Ag$_5$Pd (R32) by LDA => enthalpy of formation -0.03 eV atom⁻¹
In$_3$Ga$_3$Sb$_2$As$_3$P (Cm) by HSE06 => enthalpy of formation -0.30 eV atom⁻¹
BAl$_3$N$_2$P$_2$ (P3m1) by r2SCAN => enthalpy of formation -0.39 eV atom⁻¹
NbNi$_2$Si$_2$ (I4/mmm) by PBEsol => enthalpy of formation -0.66 eV atom⁻¹
Hg$_2$SiSeS$_3$ (P1) by r2SCAN => enthalpy of formation -0.44 eV atom⁻¹
Sc$_2$CuSn (P4/mmm) by LDA (remark: doubtful: it includes the strain energy of another functional's geometry) => enthalpy of formation -0.46 eV atom⁻¹
V$_4$ZnC$_2$S (P-6m2) by PBEsol => enthalpy of formation -0.65 eV atom⁻¹
CsCO$_3$ (R-3c) by PBEsol => enthalpy of formation -1.44 eV atom⁻¹